Zr(NEtMe)4 adsorbed on α-quartz SiO2(0001) with 9.7 geminal silanols per nm², coverage 0.70 per nm², reacted: ZrC12H33N4 (with H from the surface, on O), 1 C-H bond opened and 1 N-H bond formed | RPBE-D3//r²SCAN+rVV10 (remark: the same calculation in r2SCAN+rVV10 missed its lab check; other products may be lower) | energy change on reactive adsorption of the gas-phase molecule (negative if exothermic) -1.83 eV
1,3-dimethylimidazol-2-ylidene adsorbed on Si0.5Ge0.5(100)-(2×1), with one H on each dimer atom, coverage 0.82 per nm², reacted: C5H9N2 (with H from the surface, unbound) | HSE06-D3//r²SCAN+rVV10 (remark: not checked against measurements; one random arrangement of the alloy; other products may be lower) | energy change on reactive adsorption of the gas-phase molecule (negative if exothermic) -1.23 eV
HCl on a Si(100)-(2×1) slab whose dimers each hold one NH$_2$ and one H, with all NH$_2$ on the same side of the row, coverage 0.85 per nm², reacted: split into Cl (unbound) and H (on N), 1 Cl-H bond opened | RPBE-D3//r²SCAN+rVV10 (remark: not checked against measurements; other products may be lower) | energy change on reactive adsorption of the gas-phase molecule (negative if exothermic) -0.79 eV
SiH3(NMe2) adsorbed on bare monoclinic HfO2(001), coverage 0.95 per nm², reacted: split into SiC2H8N (on Hf and O) and H (on Hf), 1 Si-H bond opened | HSE06-D3//r²SCAN+rVV10 (remark: not checked against measurements; the surface is metastable, as it has a lower form; other products may be lower) | energy change on reactive adsorption of the gas-phase molecule (negative if exothermic) -3.14 eV
Pt(MeCp)Me3 adsorbed on bare Ge(100), with buckled dimers (p(2×2)), coverage 0.78 per nm², reacted: split into PtC8H13 (on Ge) and CH3 (on Ge), 1 Pt-C bond opened | HSE06-D3//r²SCAN+rVV10 (remark: the same calculation in r2SCAN+rVV10 missed its lab check; other products may be lower) | energy change on reactive adsorption of the gas-phase molecule (negative if exothermic) -3.02 eV